orthorhombic TiSi2 (space group Fddd), Ir_Si, cell axes in order of increasing length a, b, c
functional: RPBE + defect scattering theory
remark: not checked against measurements
Tr(Δρ_0)/(3c) (c → 0): 36.7 μΩ cm per at.%

monoclinic InGaZnO4 (space group P2/m), Al_Zn–N_O pair, Ga and Zn ordered in rows, charge +1, spin 1/2, on the O site with 2 Ga and 2 Zn at a mean 2.03 Å, about Cs symmetry, nucleus: O with 2 Ga at 1.89 to 2.17 Å and 2 Zn at 1.96 to 1.99 Å, 2.81 Å from the atom with the most spin, mean of 2 alike
functional: HSE06
remark: the sign means little, as η is near 1
¹⁷O quadrupole coupling constant: 2.50 MHz
EFG asymmetry parameter η: 1

gas-phase dissociative ionization e⁻ + 4-CF3C6H4NH2 → C6H6N⁺ (SMILES Nc1cc[c]cc1) + CF3 + 2 e⁻, parent molecule: 4-(trifluoromethyl)aniline
functional: B2GP-PLYP-D3(BJ)//ωB97X-D3(BJ)
remark: this method's mean absolute error is over its lab check's limit
thermodynamic threshold energy at 0 K: 12.47 eV

4H-SiC (space group P63mc), Ga on C's site, 4H polytype, hexagonal (h) C site, charge +2, 3 unpaired electrons
functional: HSE06
remark: its small supercell probably lowers the symmetry; from a small supercell, whose images affect the defect strongly
interatomic separation r(Ga-Si) for the 3 Si atoms closest to Ga: 2.24 Å
Ga–Si bond-stretching stiffness for each of the 3 Si atoms closest to Ga: 11.8 eV/Å²
d(Ga–Si) for the 4th nearest Si atom: 2.25 Å
Ga–Si stretching force constant for the 4th nearest Si atom: 11.0 eV/Å²

cubic Mo3Al (space group Pm-3n), H_i
functional: LAK + defect scattering theory
remark: not checked against measurements
dρ_0/dc (c → 0): 1.59 μΩ cm per at.%

AlSb (space group F-43m), 90° Shockley partial, Burgers vector 1/6⟨112⟩, line along ⟨110⟩, glide plane (111), core structure: glide set, with the single-period reconstruction, dipole array with cores 21 Å apart
functional: r2SCAN
remark: not checked against measurements; the cell has little or no gap, so it may not be converged
minimum bond angle at the Al core: 96 °
maximum bond angle at the Al core: 135 °

the aqueous cleavage of the Si-N bond of Si(NH2)2F-NHSiH3 (a cluster model of silicon nitride) by HF2⁻, 3 further explicit waters, etchant at 1 mol/L, a second alternative to the lowest path found, associative path
functional: LC-ωPBE-D3(BJ)/SMD//B3LYP-D4
remark: this method missed its lab check; ωB97M-V's Si-N barriers are far below those from measured etch rates
Δ‡G at 25 °C (greatest increase from the reactants or any preceding local minimum): 63.3 kJ mol⁻¹

zinc-blende SiGe (space group F-43m), Pd on Si's site, an ordered alloy, net spin 0 μB at charge 0 and 1 μB at charge -1
functional: DD-r2SCAN
remark: the same atoms are lower as another defect; the spin is unsure
mass-weighted displacement ΔQ between charge states 0 and -1: 4.78 amu^½ Å
largest atomic displacement between the 0 and -1 charge states: 0.20 Å